TaMo2 (space group Cmcm) by HSE06 hybrid DFT (remark: doubtful: it includes the strain energy of another functional's geometry) -> formation energy -0.14 eV per atom
Cd5SnS4Te2 (space group P3m1) by vdW-DF3-opt1 -> volume 29.1 Å³ per atom